Computed values

r2SCAN+rVV10 predicts that delafossite AgAlO2 (R-3m) has a modulus of elasticity in shear of 63 GPa and a Young's modulus E of 169 GPa.

GGA-PBE predicts that As2Ca4SrTe (I4/mcm) has a calculated density of 3.62 g/cm³, a ΔE vs. competing phases of 76 meV/atom, a cohesive energy of the solid of 3.30 eV atom⁻¹ and a total density of states (TDOS) at EF of 0.19 per eV per atom.

HSE gives F4Rb2Yb (Cmce) a calculated Eg^dir of 0.77 eV.

GGA-PBE gives C4ReSc3 (Immm) a modulus of elasticity in shear of 128 GPa and a Young's modulus E of 315 GPa.

r²SCAN gives CoScN2 (R-3m) a formation enthalpy of -1.0 eV atom⁻¹.

r²SCAN gives CaPt2Cd (I4/mmm) a volume per atom of 18 Å3/atom.

HSE gives MgAl2Si2C4 (P-3m1) a calculated energy band gap of 3.0 eV.

r²SCAN predicts that Al2GdPt (Cmcm) has a modulus of elasticity in shear of 55 GPa and a Young's modulus E of 139 GPa.

r2SCAN+rVV10 gives Fe2O3·5H2O (C2) a magnetic moment per atom of 0.0 μ_B/atom.

r²SCAN gives CuHf2Mn (P4/mmm) a volume per atom of 17 Å3/atom.

HSE06+D3 predicts that rhombohedral CsGeBr3 (R3m) has a formation enthalpy of -1.2 eV atom⁻¹.

r²SCAN gives Heusler AlCu2Zr (Fm-3m) a modulus of elasticity in shear of 55 GPa and a Young's modulus E of 147 GPa.

GGA-PBE predicts that B2OsSiTa4 (I4/mcm) has a calculated density of 14.78 g/cm³, a ΔE vs. competing phases of 35 meV/atom, a cohesive energy of the solid of 7.88 eV atom⁻¹ and a total density of states (TDOS) at EF of 0.42 per eV per atom.

r2SCAN+U gives F6LiV2 (R3) an energy difference ΔE = E(AFM) − E(FM) with both states in the same structure of 8.7 meV per magnetic atom, a Δ(E_↑↓ − E_↑↑) per 1% increase in cell volume of -0.23 meV per magnetic atom, a volume expansion with ferromagnetically aligned spins relative to antiferromagnetically aligned spins of -0.11 % and a ferromagnetic moment size normalised to that in the antiparallel configuration of 1.00.

r²SCAN gives NaCrF3 (Cc) (remark: the magnetic order is undecided) a magnetic moment per atom of 0.8 μ_B/atom.

r2SCAN+rVV10 gives TlAlAs2O6 (P-3) a formation enthalpy of -1.8 eV atom⁻¹.